Within r2SCAN+rVV10, w-Ga₀.₇₅Sc₀.₂₅N:In with In at 2.08% of cation sites (relaxed lattice parameters and positions (zero stress), one Ga₃₅Sc₁₂InN₄₈ SQS, no configurational averaging) is found to have a mean in-plane Born effective charge of Ga (plane normal to c) of 2.69 e, a Z*33(Ga), mean, with axis 3 along c of 2.79 e, a mean in-plane Born effective charge of Sc (plane normal to c) of 3.01 e, a Z*33(Sc), mean, with axis 3 along c of 3.29 e, a mean in-plane Born effective charge of In (plane normal to c) of 2.74 e and a Z*33(In), mean, with axis 3 along c of 2.86 e.